* orthorhombic Sn<sub>2</sub>SiGeO<sub>8</sub> (Imm2): DFT-PBEsol cell volume per atom 10 Å^3/atom
* InTe (Fm-3m): DFT (r2SCAN) near-Fermi-level density of states (DOS, window half-width ≈ 0.2 eV) 0.466 states/eV per atom, ⟨v<sub>F</sub>⟩ 9.704 10⁵ m/s